Simulation summary

Q: What does r²SCAN give for MgB7 [Imma]?
A: The occupation n_2p per B atom is 2.5 and the normalized first moment of the occupied B 2p projected density of states about the VBM is -4.73 eV.

Q: What does r2SCAN+rVV10 give for Li2BaGeSe3S [Cm]?
A: The occupation n_5p per Ba atom is 6.0, the normalized first moment of the occupied Ba 5p projected density of states about the VBM is -12.14 eV, the occupation n_4s per Ge atom is 1.2, the normalized first moment of the occupied Ge 4s projected density of states about the VBM is -9.40 eV, the occupation n_4p per Ge atom is 2.2 and the occupation n_4p per Se atom is 4.9.